formula; space group; case; theory; result
PbO; -; two-dimensional crystal; hybrid DFT (HSE06); conduction band minimum below the vacuum level 1.75 eV
wurtzite SiGe; P6_3mc, No. 186; +1% [1-100] uniaxial strain; Tersoff (force field); "strain-induced change in total energy 0.967 meV/atom; σ_uniaxial (tensile > 0) 1.451 GPa"
RbMnZn3F9; P-6c2, No. 188; -; PBE+U; "cell length a 7.359 Å; c lattice constant 11.54 Å"
tetragonal NbRu; -; +1.2% [110] uniaxial strain; DFT (PBEsol); calculated bandgap energy 0.00 eV